Calculated properties

Q: What does HSE06 with r²SCAN's spin-orbit shift give for WS2 on antimonene?
A: The calculated lower sheet's gap is 1.47 eV and the calculated upper sheet's gap is 2.04 eV.